Crystal & Case & Theory & Mean H–Y distance (defect H to 4 Y neighbours) [angstrom] \\
\hline
cubic yttria & $\mathrm{Zr_{Y}}$–$\mathrm{H_{i}}$ pair, charge -1, C1 symmetry & HSE06 at r2SCAN's lattice & 2.309 \\